First-principles data

According to DFT-r2SCAN, Li$_2$BaSrH$_6$ (lithium barium strontium hydride) in Fm$\bar{3}$m has an E(VB) − E(VB−1) of 1.70 eV.
According to r2SCAN+rVV10, CsLiCu$_2$Cl$_4$ (cesium lithium copper chloride) in I222 has an E(VB) − E(VB−1) of 0.75 eV.
According to DFT-r2SCAN, Ba$_2$Sc$_2$O$_5$ (barium scandium oxide) in Pnma has an E(VB) − E(VB−1) of 0.00 eV.
According to r2SCAN+rVV10, Ca$_5$As$_4$ (calcium arsenide) in Cmce has an E(VB) − E(VB−1) of 0.35 eV.